Relaxed structures from a DFT study of interstitial N at the coincidence interface of tetragonal MoSi2(110) with TiN(001)

They can include metastable forms and reference structures, such as a clean host or a free molecule. Learned potentials proposed many of the starting structures, and made any amorphous part.

A periodic cell (Mo36N49Si72Ti48), relaxed in r2SCAN with the first 42 atoms held:
205
Lattice="9.0347 0 0 -2.2909 11.755 0 0 0 22.8702" pbc="T T T"
N 0.234 2.967 19.016
N 0.354 5.9 19.038
N 3.402 5.889 19.049
N 6.381 5.885 19.012
N 0.542 8.801 19.038
N 3.549 8.817 19.012
N 6.528 8.812 19.049
N 0.661 11.735 19.016
Ti 1.741 4.432 19.087
Ti 7.868 4.49 19.138
Ti 1.939 7.335 19.089
Ti -1.043 7.367 19.089
Ti 2.062 10.212 19.138
Ti -0.845 10.27 19.087
N 3.169 2.986 19.243
N 6.285 2.974 19.232
Ti 4.832 4.366 19.161
Ti 5.098 10.336 19.161
N -2.274 11.716 19.243
N 3.646 11.728 19.232
Ti 4.453 1.367 19.298
Ti 7.768 1.58 19.298
Ti 4.965 7.351 19.362
Ti 1.593 1.473 19.489
Mo 2.753 3.388 21.63
Mo -1.858 11.313 21.63
Si 2.808 0.728 21.701
Si 0.378 2.219 21.701
Mo 7.155 3.436 21.716
Si 0.463 4.779 21.66
Si 2.681 6.054 21.713
Si 7.207 6.079 21.724
Si 2.723 8.623 21.724
Si 7.25 8.648 21.713
Si 0.433 9.923 21.66
Mo 2.775 11.266 21.716
Si 7.232 0.849 21.844
Si 4.989 2.098 21.844
Si 4.942 4.861 21.774
Si 4.988 9.841 21.774
Mo 0.448 7.351 21.876
Mo 4.965 7.351 21.97
Si 1.574 0.174 1.06
Si 6.098 0.155 1.119
Mo 3.832 1.471 1.093
Mo 8.375 1.5 1.093
Si 1.598 2.796 1.06
Si 6.11 2.815 1.119
Si -0.699 4.108 1.07
Si 3.808 4.085 1.068
Mo 1.571 5.373 1.126
Si -0.681 6.712 1.114
Si 1.564 8.014 1.114
Mo -0.688 9.353 1.125
Si 1.581 10.617 1.071
Si 6.109 10.641 1.068
Mo 6.095 5.375 1.156
Si 3.812 6.713 1.162
Si 6.104 8.014 1.162
Mo 3.823 9.351 1.155
Si 2.718 0.844 3.367
Si 7.245 0.854 3.368
Si 0.443 2.147 3.366
Si 4.952 2.137 3.366
Mo 2.704 3.445 3.363
Mo 7.229 3.444 3.37
Si 0.452 4.764 3.362
Si 4.964 4.765 3.363
Si 2.678 6.055 3.38
Si 7.203 6.062 3.376
Mo 0.435 7.374 3.384
Mo 4.953 7.375 3.398
Si 2.702 8.685 3.376
Si 7.227 8.694 3.381
Si 0.418 9.984 3.365
Si 4.941 9.982 3.365
Mo -1.834 11.302 3.364
Mo 2.677 11.302 3.37
Si 1.566 0.199 5.622
Si 6.085 0.194 5.616
Mo 3.829 1.505 5.628
Mo 8.356 1.504 5.63
Si 1.582 2.814 5.62
Si 6.1 2.82 5.615
Si -0.696 4.114 5.618
Si 3.812 4.105 5.617
Mo 1.562 5.423 5.646
Mo 6.086 5.417 5.625
Si -0.687 6.738 5.623
Si 3.83 6.736 5.641
Si 1.542 8.031 5.626
Si 6.064 8.033 5.644
Mo 3.808 9.354 5.627
Si 1.555 10.654 5.621
Si 6.083 10.664 5.622
Mo -0.707 9.349 5.65
Si 2.715 0.866 7.907
Si 7.235 0.886 7.882
Si 0.43 2.175 7.91
Si 4.942 2.151 7.88
Mo 2.703 3.439 7.884
Mo 7.233 3.451 7.867
Si 0.464 4.784 7.919
Si 4.953 4.795 7.862
Si 2.683 6.068 7.935
Si 7.202 6.077 7.86
Mo 0.421 7.404 7.905
Mo 4.939 7.396 7.872
Si 2.687 8.691 7.858
Si 0.379 10.015 7.92
Si 4.922 9.991 7.863
Mo -1.849 11.346 7.91
Mo 2.649 11.335 7.873
Si 7.197 8.731 7.953
Si 6.092 0.147 10.022
Si 6.069 2.909 10.025
Mo 6.105 5.449 9.987
Mo 3.755 9.349 9.991
Si 3.85 4.119 10.079
Si -0.73 4.18 10.103
Si -0.878 6.908 10.104
Si 1.529 8.11 10.117
Si 1.564 10.65 10.113
Si 5.991 10.696 10.077
Si 1.515 0.337 10.159
Mo 3.898 1.503 10.197
Mo 8.273 1.561 10.225
Si 1.627 2.792 10.166
Mo 1.628 5.307 10.179
Si 3.836 6.76 10.198
Si 5.978 8.056 10.22
Mo -0.804 9.564 10.261
N 0.593 6.913 11.127
Ti -2.217 11.74 12.526
Ti 0.624 11.665 12.47
N 4.542 1.417 12.6
N 7.698 1.497 12.593
Ti 0.263 2.982 12.587
Ti 6.35 3.037 12.647
Ti 3.148 2.913 12.667
Ti 0.537 8.671 12.724
N -0.878 10.154 12.66
Ti 3.596 11.634 12.657
N 1.601 1.445 12.822
N 4.791 4.362 12.841
N 7.844 4.43 12.824
N 1.809 4.476 12.753
Ti 3.42 5.841 12.774
Ti 0.352 5.866 12.807
Ti 6.412 5.939 12.793
Ti 3.539 8.72 12.765
Ti 6.555 8.825 12.77
N 2.094 10.227 12.808
N 5.16 10.299 12.826
N -1.136 7.315 12.95
N 4.972 7.332 12.887
N 2.082 7.345 12.98
N 6.018 0.008 14.831
Ti 1.597 1.449 14.804
Ti 7.628 1.45 14.802
Ti 4.612 1.459 14.814
N 0.196 2.919 14.823
N 3.193 2.915 14.837
N 6.211 2.9 14.835
N 0.535 8.804 14.834
Ti 2.139 10.298 14.847
N 0.706 11.741 14.822
N -2.283 11.75 14.822
Ti 1.789 4.388 14.914
Ti 4.806 4.36 14.891
Ti 7.78 4.364 14.893
N 3.395 5.849 14.886
N 0.369 5.864 14.877
N 6.38 5.851 14.873
Ti -1.063 7.336 14.946
Ti 4.979 7.343 14.894
Ti 1.987 7.353 14.946
N 3.563 8.83 14.865
N 6.554 8.825 14.874
Ti -0.877 10.281 14.883
Ti 5.131 10.312 14.873
Ti 0.006 0.023 17.027
Ti 3.014 0.036 17.009
Ti 6.008 0.016 17.014
N 1.594 1.461 17.009
N 7.622 1.46 17.044
Ti 0.179 2.895 17.006
Ti 3.185 2.906 17.008
Ti 6.216 2.908 17.031
N 1.792 4.397 17.016
N 7.81 4.391 17.035
Ti 0.367 5.86 16.984
Ti 3.426 5.886 17.028
Ti 6.368 5.88 17.009
N 1.96 7.338 17.031
N 4.967 7.346 17.044
N -1.056 7.354 17.03
Ti 0.537 8.829 16.979
Ti 3.571 8.812 17.01
Ti 6.512 8.808 17.019
N -0.887 10.29 16.992
N 2.121 10.295 17.025
N 5.145 10.311 17.049
N 4.606 1.469 17.051
N 4.796 4.379 17.056

A periodic cell (Mo36N49Si72Ti48), relaxed in r2SCAN with the first 42 atoms held:
205
Lattice="9.0347 0 0 -2.2909 11.755 0 0 0 22.8702" pbc="T T T"
N 0.234 2.967 19.016
N 0.354 5.9 19.038
N 3.402 5.889 19.049
N 6.381 5.885 19.012
N 0.542 8.801 19.038
N 3.549 8.817 19.012
N 6.528 8.812 19.049
N 0.661 11.735 19.016
Ti 1.741 4.432 19.087
Ti 7.868 4.49 19.138
Ti 1.939 7.335 19.089
Ti -1.043 7.367 19.089
Ti 2.062 10.212 19.138
Ti -0.845 10.27 19.087
N 3.169 2.986 19.243
N 6.285 2.974 19.232
Ti 4.832 4.366 19.161
Ti 5.098 10.336 19.161
N -2.274 11.716 19.243
N 3.646 11.728 19.232
Ti 4.453 1.367 19.298
Ti 7.768 1.58 19.298
Ti 4.965 7.351 19.362
Ti 1.593 1.473 19.489
Mo 2.753 3.388 21.63
Mo -1.858 11.313 21.63
Si 2.808 0.728 21.701
Si 0.378 2.219 21.701
Mo 7.155 3.436 21.716
Si 0.463 4.779 21.66
Si 2.681 6.054 21.713
Si 7.207 6.079 21.724
Si 2.723 8.623 21.724
Si 7.25 8.648 21.713
Si 0.433 9.923 21.66
Mo 2.775 11.266 21.716
Si 7.232 0.849 21.844
Si 4.989 2.098 21.844
Si 4.942 4.861 21.774
Si 4.988 9.841 21.774
Mo 0.448 7.351 21.876
Mo 4.965 7.351 21.97
Si 1.601 0.15 1.054
Si 6.124 0.13 1.112
Mo 3.859 1.447 1.085
Mo 8.402 1.476 1.083
Si 1.625 2.774 1.05
Si 6.136 2.793 1.109
Si -0.67 4.088 1.062
Si 3.836 4.063 1.062
Mo 1.599 5.351 1.115
Mo 6.123 5.354 1.147
Si -0.655 6.69 1.114
Si 1.591 7.992 1.112
Mo -0.661 9.329 1.12
Si 1.606 10.592 1.065
Si 6.134 10.616 1.065
Si 3.84 6.691 1.16
Si 6.132 7.991 1.158
Mo 3.848 9.328 1.151
Si 2.766 0.797 3.347
Si 7.294 0.808 3.348
Si 0.497 2.105 3.343
Si 5 2.094 3.347
Mo 2.756 3.404 3.345
Mo 7.279 3.404 3.347
Si 0.506 4.725 3.349
Mo -1.783 11.258 3.349
Si 5.016 4.728 3.356
Si 2.733 6.017 3.367
Si 7.254 6.024 3.37
Mo 0.488 7.33 3.377
Mo 5.003 7.333 3.389
Si 2.752 8.641 3.377
Si 7.278 8.648 3.378
Si 0.469 9.937 3.358
Si 4.99 9.935 3.36
Mo 2.725 11.258 3.357
Si 1.646 0.129 5.603
Si 6.158 0.121 5.588
Mo 3.897 1.446 5.599
Mo 8.433 1.441 5.587
Si 1.66 2.752 5.593
Si 6.168 2.757 5.568
Si -0.623 4.057 5.575
Si 3.884 4.053 5.6
Mo 1.645 5.36 5.621
Mo 6.155 5.362 5.612
Si -0.611 6.682 5.632
Si 3.902 6.679 5.644
Si 1.62 7.969 5.637
Si 6.138 7.969 5.644
Mo -0.625 9.278 5.63
Mo 3.88 9.287 5.623
Si 1.629 10.586 5.613
Si 6.161 10.59 5.607
Si 7.33 0.774 7.8
Si 0.535 2.083 7.841
Si 5.015 2.062 7.781
Mo 7.31 3.384 7.786
Si 0.569 4.716 7.82
Si 5.039 4.724 7.846
Si 2.821 0.775 7.907
Mo 2.792 3.377 7.883
Si 7.29 6.017 7.881
Mo 0.519 7.311 7.905
Mo 5.029 7.318 7.887
Si 2.779 8.623 7.913
Si 7.312 8.63 7.948
Si 0.506 9.918 7.914
Si 5.036 9.904 7.859
Mo -1.72 11.223 7.852
Mo 2.757 11.256 7.852
Si 2.762 6.003 7.959
Si 6.161 2.704 9.873
Si -0.612 4.146 9.924
Si 6.257 0.083 10.006
Mo 8.464 1.427 9.95
Mo 6.185 5.33 9.975
Mo 3.928 9.294 10.024
Si 1.617 0.195 10.127
Si 1.692 2.675 10.115
Si 3.935 4.055 10.098
Si 1.733 10.54 10.138
Si 6.17 10.629 10.063
Mo 4.024 1.434 10.221
Mo 1.628 5.264 10.18
Si -0.586 6.699 10.218
Si 3.916 6.696 10.206
Si 6.188 7.878 10.192
Si 1.65 7.954 10.234
Mo -0.581 9.334 10.172
N 7.462 3.085 11.045
Ti 0.068 2.949 12.351
Ti 0.597 11.682 12.431
N 4.498 1.455 12.605
Ti 3.06 2.93 12.628
Ti 6.48 8.875 12.61
Ti 9.005 0.035 12.665
N 1.716 4.476 12.699
Ti 3.474 8.758 12.739
N -0.932 10.224 12.7
Ti 3.596 11.704 12.671
N 1.515 1.493 12.814
Ti 6.279 3.038 12.836
N 4.78 4.399 12.825
Ti 0.291 5.866 12.848
Ti 3.363 5.856 12.766
Ti 6.367 5.991 12.758
N 1.939 7.359 12.835
Ti 0.503 8.789 12.824
N 2.056 10.269 12.822
N 5.102 10.331 12.838
N 7.554 1.442 12.914
N -1.121 7.351 12.861
N 4.924 7.359 12.889
N 7.803 4.494 12.97
N 2.955 0.011 14.831
Ti 1.558 1.487 14.792
Ti 4.542 1.465 14.848
N 3.156 2.939 14.834
N 5.976 0.018 14.871
N 9.003 0.008 14.876
Ti 7.585 1.445 14.893
N 0.16 2.943 14.886
N 6.175 2.936 14.899
Ti 1.744 4.384 14.893
Ti 4.763 4.407 14.898
Ti 7.781 4.421 14.934
N 0.339 5.894 14.88
N 3.347 5.875 14.858
N 6.347 5.884 14.881
Ti -1.107 7.37 14.913
Ti 1.941 7.355 14.905
Ti 4.944 7.37 14.871
N 0.504 8.827 14.858
N 3.518 8.84 14.853
N 6.527 8.845 14.854
Ti -0.916 10.309 14.892
Ti 2.111 10.328 14.866
Ti 5.097 10.3 14.871
Ti 2.995 0.05 17.017
Ti 9.021 0.023 17.04
N 1.579 1.472 17.02
Ti 0.166 2.898 17.036
Ti 3.168 2.92 17.015
Ti 6.193 2.917 17.043
N 1.773 4.407 17.009
Ti 0.358 5.881 16.972
Ti 3.402 5.895 17.009
Ti 6.35 5.903 17.016
N 1.945 7.348 17.019
N -1.076 7.365 17.022
N 4.951 7.358 17.029
Ti 0.517 8.834 16.962
Ti 3.551 8.817 17.009
Ti 6.497 8.812 17.033
N -0.905 10.298 17.007
N 2.107 10.302 17.026
Ti 5.986 0.022 17.061
N 4.582 1.478 17.065
N 7.604 1.469 17.11
N 4.776 4.393 17.057
N 7.794 4.404 17.058
N 5.123 10.312 17.054

A slab (Mo36N49Si72Ti48), relaxed in r2SCAN with the first 42 atoms held:
205
Lattice="9.0347 0 0 -2.2909 11.755 0 0 0 33.37" pbc="T T F"
N 0.235 2.967 12.846
N 6.382 5.885 12.843
N 3.549 8.816 12.843
N 0.661 11.734 12.846
Ti 1.741 4.432 12.917
N 0.354 5.9 12.868
N 3.402 5.889 12.88
Ti 1.939 7.334 12.92
Ti -1.043 7.367 12.92
N 0.542 8.801 12.868
N 6.528 8.812 12.88
Ti -0.845 10.269 12.917
Ti 4.832 4.366 12.992
Ti 7.868 4.489 12.969
Ti 2.062 10.212 12.969
Ti 5.098 10.335 12.992
Ti 4.453 1.366 13.128
Ti 7.769 1.58 13.128
N 3.169 2.985 13.073
N 6.285 2.974 13.062
N -2.274 11.716 13.073
N 3.646 11.727 13.062
Ti 4.965 7.35 13.192
Ti 1.593 1.473 13.319
Si 2.808 0.728 15.532
Si 0.379 2.218 15.532
Mo 2.753 3.388 15.46
Mo 7.155 3.435 15.546
Si 0.463 4.778 15.491
Si 2.681 6.053 15.543
Si 7.25 8.648 15.543
Si 0.433 9.923 15.491
Mo -1.858 11.313 15.46
Mo 2.775 11.266 15.546
Si 4.943 4.86 15.604
Si 7.207 6.079 15.554
Si 2.724 8.622 15.554
Si 4.988 9.841 15.604
Si 7.232 0.849 15.675
Si 4.99 2.097 15.675
Mo 0.448 7.35 15.706
Mo 4.965 7.35 15.801
N 1.593 1.473 6.526
N 1.776 4.408 6.538
N 4.787 4.405 6.546
N 7.796 4.406 6.53
N -1.058 7.349 6.526
N 1.954 7.352 6.527
N 4.965 7.35 6.494
N -0.88 10.293 6.538
N 2.135 10.295 6.53
N 5.143 10.296 6.546
N 4.609 1.474 6.563
N 7.612 1.472 6.563
Ti 3.01 0.012 6.715
Ti 6.024 0.009 6.737
Ti 9.03 0.007 6.733
Ti 0.177 2.934 6.715
Ti 3.191 2.939 6.733
Ti 6.197 2.937 6.737
Ti 0.357 5.873 6.689
Ti 3.376 5.879 6.695
Ti 6.377 5.875 6.691
Ti 0.539 8.828 6.689
Ti 3.553 8.826 6.691
Ti 6.555 8.822 6.695
N -0.002 0.009 8.731
N 3.007 0.005 8.704
N 6.019 0.007 8.74
Ti 1.593 1.473 8.709
N 0.179 2.941 8.704
N 3.188 2.937 8.731
N 6.202 2.939 8.74
Ti 1.784 4.413 8.734
Ti 4.787 4.408 8.745
Ti 7.793 4.406 8.713
N 0.357 5.878 8.665
N 3.376 5.879 8.685
N 6.379 5.879 8.68
Ti 1.952 7.344 8.714
Ti -1.057 7.357 8.713
Ti 4.965 7.351 8.668
N 0.538 8.823 8.665
N 3.551 8.822 8.68
N 6.554 8.822 8.685
Ti -0.888 10.287 8.734
Ti 2.138 10.296 8.713
Ti 5.143 10.293 8.745
Ti 4.612 1.475 8.763
Ti 7.609 1.471 8.763
Ti 0.01 0.03 10.844
Ti 3.003 0.033 10.815
Ti 0.184 2.913 10.815
Ti 3.177 2.916 10.844
Ti 0.354 5.874 10.782
Ti 3.423 5.909 10.82
Ti 6.372 5.891 10.813
N 1.954 7.344 10.835
N -1.058 7.357 10.835
N 4.965 7.35 10.835
Ti 0.542 8.827 10.782
Ti 3.558 8.809 10.813
Ti 6.507 8.792 10.821
Ti 5.998 0.01 10.877
N 1.593 1.473 10.878
N 4.605 1.479 10.937
N 7.617 1.467 10.937
Ti 6.223 2.936 10.877
N 1.788 4.415 10.852
N 4.79 4.394 10.89
N 7.801 4.409 10.863
N -0.892 10.287 10.852
N 2.129 10.291 10.863
N 5.14 10.307 10.889
Si 6.106 0.143 17.829
Si 1.582 0.163 17.77
Mo 3.84 1.458 17.798
Mo 8.381 1.487 17.797
Si 1.605 2.782 17.769
Si 6.115 2.802 17.829
Si -0.691 4.096 17.778
Si 3.816 4.073 17.778
Mo 1.577 5.362 17.829
Si -0.675 6.699 17.824
Si 1.572 8.002 17.824
Mo -0.681 9.339 17.83
Si 1.587 10.604 17.78
Si 6.115 10.627 17.779
Mo 6.102 5.362 17.86
Si 3.819 6.7 17.871
Si 6.112 8.001 17.871
Mo 3.829 9.338 17.861
Si 2.729 0.82 20.083
Si 7.255 0.828 20.084
Si 0.457 2.125 20.082
Si 4.966 2.115 20.084
Mo 2.717 3.421 20.069
Mo 7.24 3.422 20.079
Si 0.463 4.74 20.077
Si 4.977 4.741 20.081
Si 2.694 6.033 20.093
Si 7.218 6.04 20.093
Mo 0.449 7.352 20.093
Mo 4.967 7.352 20.104
Si 2.715 8.662 20.097
Si 7.238 8.668 20.096
Si 0.434 9.961 20.08
Si 4.956 9.959 20.085
Mo -1.821 11.278 20.073
Mo 2.692 11.277 20.083
Si 1.588 0.162 22.347
Si 6.107 0.162 22.344
Mo 3.849 1.472 22.337
Mo 8.373 1.468 22.339
Si 1.599 2.783 22.34
Si 6.114 2.783 22.341
Si -0.679 4.08 22.343
Si 3.835 4.078 22.341
Mo 1.584 5.389 22.34
Mo 6.098 5.392 22.343
Si 1.577 10.621 22.349
Si -0.669 6.701 22.351
Si 3.848 6.702 22.357
Si 1.57 7.999 22.354
Si 6.085 7.999 22.363
Mo -0.687 9.313 22.351
Mo 3.837 9.311 22.352
Si 6.099 10.624 22.354
Si 2.735 0.827 24.634
Si 7.253 0.843 24.624
Si 0.449 2.124 24.619
Si 4.961 2.119 24.619
Mo 2.718 3.432 24.582
Mo 7.236 3.432 24.57
Si 0.475 4.745 24.622
Si 4.987 4.738 24.621
Si 2.701 6.036 24.637
Si 7.219 6.021 24.625
Mo 4.973 7.349 24.616
Mo 0.454 7.351 24.589
Si 2.719 8.665 24.634
Si 7.242 8.657 24.639
Si 0.429 9.956 24.635
Si 4.941 9.964 24.637
Mo -1.825 11.27 24.614
Mo 2.693 11.268 24.587
Mo 3.859 1.458 26.772
Mo 8.379 1.52 26.773
Si 6.138 2.755 26.847
Si -0.701 4.107 26.848
Mo 6.093 5.343 26.774
Mo 1.579 5.406 26.774
Si 1.548 8.031 26.845
Mo -0.709 9.292 26.794
Mo 3.857 9.328 26.793
Si 1.599 10.589 26.845
Si 1.574 0.194 26.922
Si 6.073 0.175 26.869
Si 1.633 2.793 26.864
Si 3.804 4.07 26.866
Si -0.635 6.688 26.87
Si 3.864 6.67 26.924
Si 6.116 7.774 26.892
Si 6.066 10.845 26.891
N 6.091 9.31 27.692

A slab (Mo36N49Si72Ti48), relaxed in r2SCAN with the first 42 atoms held:
205
Lattice="9.0347 0 0 -2.2909 11.755 0 0 0 33.37" pbc="T T F"
N 0.235 2.967 12.846
N 6.382 5.885 12.843
N 3.549 8.816 12.843
N 0.661 11.734 12.846
Ti 1.741 4.432 12.917
N 0.354 5.9 12.868
N 3.402 5.889 12.88
Ti 1.939 7.334 12.92
Ti -1.043 7.367 12.92
N 0.542 8.801 12.868
N 6.528 8.812 12.88
Ti -0.845 10.269 12.917
Ti 4.832 4.366 12.992
Ti 7.868 4.489 12.969
Ti 2.062 10.212 12.969
Ti 5.098 10.335 12.992
Ti 4.453 1.366 13.128
Ti 7.769 1.58 13.128
N 3.169 2.985 13.073
N 6.285 2.974 13.062
N -2.274 11.716 13.073
N 3.646 11.727 13.062
Ti 4.965 7.35 13.192
Ti 1.593 1.473 13.319
Si 2.808 0.728 15.532
Si 0.379 2.218 15.532
Mo 2.753 3.388 15.46
Mo 7.155 3.435 15.546
Si 0.463 4.778 15.491
Si 2.681 6.053 15.543
Si 7.25 8.648 15.543
Si 0.433 9.923 15.491
Mo -1.858 11.313 15.46
Mo 2.775 11.266 15.546
Si 4.943 4.86 15.604
Si 7.207 6.079 15.554
Si 2.724 8.622 15.554
Si 4.988 9.841 15.604
Si 7.232 0.849 15.675
Si 4.99 2.097 15.675
Mo 0.448 7.35 15.706
Mo 4.965 7.35 15.801
N 1.593 1.473 6.526
N 1.776 4.408 6.538
N 4.787 4.405 6.546
N 7.796 4.406 6.53
N -1.058 7.349 6.527
N 1.954 7.352 6.527
N 4.965 7.351 6.494
N -0.88 10.293 6.538
N 2.135 10.295 6.53
N 5.144 10.296 6.546
N 4.609 1.474 6.563
N 7.612 1.472 6.563
Ti 3.01 0.012 6.715
Ti 6.024 0.009 6.737
Ti 9.03 0.007 6.733
Ti 0.177 2.934 6.715
Ti 3.191 2.939 6.733
Ti 6.198 2.937 6.737
Ti 0.357 5.873 6.689
Ti 3.376 5.879 6.695
Ti 6.377 5.875 6.691
Ti 0.539 8.828 6.689
Ti 3.553 8.826 6.691
Ti 6.555 8.822 6.695
N -0.001 0.009 8.731
N 3.007 0.005 8.704
N 6.019 0.007 8.74
Ti 1.594 1.473 8.709
N 0.179 2.941 8.704
N 3.189 2.937 8.731
N 6.203 2.939 8.74
Ti 1.784 4.413 8.734
Ti 4.787 4.408 8.746
Ti 7.793 4.406 8.713
N 0.358 5.878 8.665
N 3.377 5.88 8.685
N 6.379 5.879 8.68
Ti 1.952 7.344 8.714
Ti -1.057 7.357 8.713
Ti 4.966 7.351 8.668
N 0.539 8.823 8.665
N 3.552 8.822 8.68
N 6.554 8.822 8.685
Ti -0.888 10.287 8.734
Ti 2.138 10.296 8.713
Ti 5.143 10.293 8.745
Ti 4.612 1.475 8.762
Ti 7.61 1.471 8.763
Ti 0.01 0.03 10.844
Ti 3.003 0.033 10.815
Ti 0.184 2.913 10.815
Ti 3.177 2.916 10.844
Ti 0.354 5.874 10.782
Ti 3.424 5.909 10.82
Ti 6.372 5.892 10.813
N 1.954 7.344 10.836
N -1.058 7.357 10.835
N 4.965 7.351 10.835
Ti 0.542 8.827 10.782
Ti 3.559 8.81 10.813
Ti 6.507 8.792 10.821
Ti 5.998 0.01 10.877
N 1.593 1.473 10.877
N 4.605 1.479 10.937
N 7.617 1.467 10.937
Ti 6.224 2.936 10.877
N 1.788 4.415 10.852
N 4.79 4.394 10.89
N 7.802 4.41 10.863
N -0.892 10.287 10.852
N 2.129 10.292 10.863
N 5.141 10.307 10.889
Si 6.106 0.144 17.83
Si 1.582 0.163 17.771
Mo 3.84 1.46 17.797
Mo 8.381 1.486 17.798
Si 1.605 2.782 17.77
Si 6.115 2.801 17.83
Si -0.692 4.096 17.779
Si 3.816 4.073 17.779
Mo 1.577 5.361 17.828
Si -0.675 6.699 17.824
Si 1.571 8.002 17.824
Mo -0.681 9.34 17.829
Si 1.587 10.605 17.78
Si 6.114 10.627 17.78
Mo 6.102 5.362 17.86
Si 3.818 6.7 17.87
Si 6.112 8.001 17.87
Mo 3.829 9.338 17.86
Si 2.731 0.821 20.087
Si 7.254 0.829 20.086
Si 0.457 2.125 20.082
Si 4.966 2.115 20.087
Mo 2.716 3.422 20.07
Mo 7.239 3.42 20.08
Si 0.461 4.739 20.078
Si 4.977 4.741 20.082
Si 2.692 6.033 20.093
Si 7.218 6.039 20.094
Mo 4.966 7.35 20.102
Mo 0.448 7.352 20.09
Si 2.714 8.663 20.096
Si 7.239 8.669 20.092
Si 0.435 9.963 20.079
Si 4.954 9.959 20.086
Mo -1.821 11.279 20.074
Mo 2.691 11.279 20.079
Si 6.103 0.16 22.348
Mo 3.851 1.473 22.343
Mo 8.37 1.472 22.342
Si 1.597 2.783 22.343
Si 6.113 2.784 22.349
Si -0.682 4.08 22.349
Si 3.836 4.079 22.341
Mo 1.578 5.391 22.339
Mo 6.101 5.386 22.34
Si 3.844 6.7 22.35
Mo -0.684 9.313 22.344
Mo 3.832 9.313 22.346
Si 1.582 10.624 22.349
Si 1.59 0.165 22.351
Si -0.671 6.7 22.354
Si 1.569 7.999 22.355
Si 6.086 8.001 22.352
Si 6.096 10.621 22.352
Si 2.74 0.832 24.645
Si 7.263 0.833 24.608
Si 0.449 2.12 24.627
Si 4.961 2.119 24.641
Mo 2.713 3.438 24.574
Mo 7.232 3.433 24.595
Si 0.47 4.745 24.635
Si 4.985 4.746 24.623
Si 2.695 6.035 24.625
Si 7.211 6.037 24.634
Mo 0.45 7.349 24.596
Mo 4.968 7.344 24.576
Si 2.722 8.665 24.643
Si 7.235 8.664 24.63
Si 0.421 9.95 24.61
Si 4.945 9.952 24.647
Mo -1.82 11.269 24.599
Mo 2.697 11.269 24.602
Mo 3.864 1.455 26.803
Mo 8.374 1.486 26.782
Si 1.642 2.785 26.839
Si 3.825 4.055 26.837
Mo 1.602 5.372 26.779
Mo 6.08 5.41 26.778
Si 3.858 6.728 26.838
Si 6.041 7.998 26.841
Mo -0.691 9.299 26.785
Mo 3.819 9.329 26.805
Si 1.56 0.149 26.898
Si 6.181 0.207 26.88
Si 6.143 2.806 26.887
Si -0.711 4.075 26.875
Si -0.641 6.708 26.876
Si 1.539 7.977 26.889
Si 1.501 10.577 26.878
Si 6.123 10.636 26.899
N 2.697 11.266 27.976
